Computed values

Q: What does LDA give for orthorhombic PtSi in Pnma (+2% uniaxial strain along [001])?
A: The mean density of states in a window of roughly ±0.2 eV centred on EF is 0.247 states/eV per atom, the strain energy per atom is 3.862 meV/atom and the applied uniaxial stress (σ > 0 for tension) is 4.029 GPa.